Simulation summary

Cs$_2$NaInH$_6$ (space group Fm$\bar{3}$m), gap: G0W0, wavelength: 589, thickness: 500
functional: an independent-particle absorption spectrum (r2SCAN, shifted to G0W0's gap)
theoretical height of the onset of absorption above the band gap: 1.73 eV
refractive index at 589 nm: 1.86
birefringence at 589 nm: 0.000

KMgSb (space group P4/nmm), gap: HSE06, wavelength: 589, thickness: 500
functional: an independent-particle absorption spectrum (r2SCAN, shifted to HSE06's gap)
theoretical height of the onset of absorption above the band gap: 0.23 eV
spread of the onset of absorption between polarisations: 0.41 eV
absorption coefficient at 589 nm: 1.03 per μm
limiting solar efficiency of a film 500 nm thick: 17.6 %
refractive index at 589 nm: 3.18
birefringence at 589 nm: 0.231

Th$_3$Pt$_3$Sb$_4$ (space group I$\bar{4}$3d), gap: HSE06, wavelength: 589, thickness: 500
functional: an independent-particle absorption spectrum (r2SCAN+rVV10, shifted to HSE06's gap)
theoretical height of the onset of absorption above the band gap: 0.24 eV
spread of the onset of absorption between polarisations: 0.00 eV
absorption coefficient at 589 nm: 72.81 per μm
limiting solar efficiency of a film 500 nm thick: 25.5 %
refractive index at 589 nm: 5.90
birefringence at 589 nm: 0.000

chalcopyrite lithium gallium selenide, gap: HSE06, wavelength: 589, thickness: 500
functional: an independent-particle absorption spectrum (r2SCAN, shifted to HSE06's gap)
theoretical height of the onset of absorption above the band gap: 0.09 eV
spread of the onset of absorption between polarisations: 0.18 eV
absorption coefficient at 589 nm: 0.00 per μm
limiting solar efficiency of a film 500 nm thick: 3.2 %
Abbe number: 12.0